Simulation summary

1. anatase TiO2(001) hydroxylated to 4.7 terminal OH groups/nm², surface Ti atom (bonded to 6 O; 1.5 Å below the adsorbate-free surface's top heavy atom) beside intact adsorbed Si(nPr)Cl3, adsorption density 0.78 nm⁻²: PBEsol ΔSCF on r2SCAN+rVV10 geometries (remark: its lab check passed, but had no case like this; the real surface's full reconstruction is left out; its calibration, in a metal, may not carry over; less sure, as electrons probably drifted into a level that the hole pulls down; less sure for a transition metal in a compound) binding energy E_b of the titanium 2p3/2 level with respect to the vacuum level of the surface without adsorbates (calibrated to one measured line) 462.87 eV
2. amorphous HfO2 between TiN(001) electrodes with 5.2 more O per nm², Ti atom (bonded to 5 N at 2.00 to 2.13 Å and 1 F at 2.17 Å; bonded to the added F; 4.1 Å into the electrode from the electrode's other outer plane) at interstitial F (2.3 Å into the electrode from the electrode's outer plane) in a stack: r2SCAN ΔSCF (remark: atoms' shifts narrowly missed their lab check; one small model of the interface; the stack has a lower, rebuilt form; includes a wider rearrangement of the stack; atoms move off their sites; a lower structure may be missing) Ti 2p3/2 XPS peak position in binding energy (E_F = 0, calibrated to one measured peak) 454.96 eV, Ti 2p CLS vs. the average BE in the defect-free electrode interior -0.10 eV
3. clean TiN(100) surface, surface Ti atom (bonded to 5 N, and to Co of the adsorbate; level with the adsorbate-free surface's top heavy atom) beside the adsorbed product of the step CCTBA → CO* + C11H10Co2O5* (CCTBA dissociates at its Co-C bond), adsorption density 0.86 nm⁻²: RPBE ΔSCF on r2SCAN+rVV10 geometries (remark: its lab check passed, but had no case like this; its calibration, in a metal, may not carry over; the product may have lower forms) Ti 2p3/2 core-level binding energy (CLBE, Fermi-level reference, aligned to one measured peak) 454.98 eV
4. bare C54-TiSi2(001), surface Ti atom (bonded to 8 Si, and to O of the adsorbate; 0.1 Å above the adsorbate-free surface's top heavy atom) beside reacted W(CO)6 (split into C6O5W (on Si and Ti) and O (on Si and Ti)), coverage 0.64 per nm²: RPBE ΔSCF on r2SCAN+rVV10 geometries (remark: its lab check passed, but had no case like this; the thin slab distorts; the surface is metastable, as it has a lower form; its calibration, in a metal, may not carry over; other products may be lower) Ti 2p3/2 core-level binding energy (CLBE, Fermi-level reference, aligned to one measured peak) 453.94 eV